With PBEsol, we obtain for Ru2NiAl2 (I4mm, No. 107) a density of states within about 0.4 eV of the Fermi level of 1.073 states/eV per atom. With HSE06, we obtain for Sc3ZrSn2N2 (P3m1) a density of states within about 0.4 eV of the Fermi level of 0.318 states/eV per atom.